Computed values

We ran r2SCAN on YAl5 (P6322) and found that its shear modulus is 42.5 GPa, its elastic modulus (E) is 109 GPa, its transverse contraction ratio is 0.28, its ρ is 3.37 g/cm^3, its bulk modulus (K) is 83.4 GPa and its elastic anisotropy index Aᵁ is 0.36.
When NZP-type KZr2(AsO4)3 is calculated with r2SCAN, the shear modulus is 38.2 GPa, the elastic modulus (E) is 102 GPa, the transverse contraction ratio is 0.33, the ρ is 3.59 g/cm^3, the bulk modulus (K) is 101 GPa and the elastic anisotropy index Aᵁ is 0.67.
When CoAu2Zn8 (#71) is calculated with r2SCAN, the shear modulus is 30.8 GPa, the elastic modulus (E) is 84.6 GPa, the transverse contraction ratio is 0.37, the ρ is 10.1 g/cm^3, the bulk modulus (K) is 107 GPa and the elastic anisotropy index Aᵁ is 3.2.
We ran r2SCAN on Mn4ZnSnC2 (#187) and found that its shear modulus is 68.6 GPa, its elastic modulus (E) is 169 GPa, its transverse contraction ratio is 0.23, its ρ is 7.11 g/cm^3, its bulk modulus (K) is 103 GPa and its elastic anisotropy index Aᵁ is 0.19.